When tetragonal Au₂NiSn (No. 123) is calculated with PBEsol, the theoretical density is 13.96 g/cm3, the average nearest-neighbor distance ⟨dNN⟩ is 2.677 Å, the unit cell dimension a is 3.516 Å, the cell parameter along the c axis is 5.496 Å and the average distance from the Ni site to its 10 nearest neighbors is 2.795 Å.
When A15 V₃Ni ((001)-plane biaxial strain: +1.2%) is calculated with r2SCAN, the theoretical density is 6.911 g/cm3, the average nearest-neighbor distance ⟨dNN⟩ is 2.394 Å, the minimum distance from V to its nearest neighbors is 2.304 Å, the distance from V to its farthest first-shell neighbor is 2.869 Å and the perpendicular strain ε⊥ along the (001) normal is -0.720 %.